Task: estimate the HISS result for the (001) surface of Mg2SiO4 (Fddd) (13.5 Å film).
Answer: IP 8.64 eV

Q: What does DFT (PBEsol) give for the (110) surface of ZrRhAs (F-43m) (d_slab = 8.5 Å)?
A: The IP is 3.96 eV.

Task: estimate the DFT-LDA result for the (11-20) surface of Pb3Sn2S2Se3 (R3m) (d_slab = 8.4 Å) (remark: doubtful: the cells may differ in a second way, such as a distortion that only some of them made, so their differences needn't come from the stated change).
Answer: IP 4.72 eV

Task: estimate the r2SCAN meta-GGA result for the (100) surface of Rb2PdSSe (Cmc2_1) (d_slab = 7.4 Å).
Answer: IP 2.83 eV

Q: What does DFT (PBEsol) give for a sheet of MoSTe?
A: The IP is 5.17 eV.

Task: estimate the DFT-LDA result for the (11-20) surface of ordered In0.25Al0.75N (R3m) (d_slab = 6.4 Å).
Answer: IP 5.65 eV

Task: estimate the DFT (PBEsol) result for the (010) surface of Cs2BeO2 (C2/m) (d_slab = 5.9 Å).
Answer: IP 3.00 eV

Task: estimate the HSE06 hybrid DFT result for the (100) surface of Sr2HgAsSb (Cmc2_1) (d_slab = 9.2 Å).
Answer: IP 4.58 eV

Task: estimate the HSE06 hybrid DFT result for a 2D form of Zr3S2Se4.
Answer: IP 6.39 eV

Task: estimate the HISS result for the (010) surface of MgLa2IrO6 (P21/c) (5.6 Å film) (remark: doubtful: this k-mesh is coarse for a metal).
Answer: IP 5.86 eV

Task: estimate the HISS result for aluminum substituting for gallium (Al_Ga) (next to 1 Ga, 1 S and 2 Te) in a sheet of Ga3TeSeS (with 5.56% aluminum) (remark: doubtful: the k-mesh, or the interpolation on it, may be too coarse).
Answer: IP 6.02 eV

Q: What does SCAN+rVV10 give for the (010) surface of RbTlAu2I4 (I222) (d_slab = 8.5 Å)?
A: The IP is 5.98 eV.